Calculated properties

crystal  symmetry  case  method  largest local magnetic moment (spin contribution) [μ_B]  E_strained − E_unstrained [meV per atom]  applied uniaxial stress (σ > 0 for tension) [GPa]
Cr4S3Se3  R3  uniaxial strain ∥ [0001]: +1.6%, transverse dimensions constant  DFT (PBEsol)  2.609  1.152  1.507